First-principles data

Calculations on an O atom (bonded to 1 In, 1 Ga and 1 Zn; 3.91 Å from the defect) at interstitial H (charge +1; as a hydroxyl; nearest metals Zn at 2.4 Å, Ga at 2.5 Å, Zn at 2.7 Å, Zn at 3.3 Å and Zn at 3.3 Å) in amorphous InGaZnO4 of low density (4.75 g/cm³) with LAK on r2SCAN geometries (remark: such values missed their lab check; a learned potential made the glass; includes a lasting rearrangement of the glass) yield a C_Q(¹⁷O) of 5.68 MHz.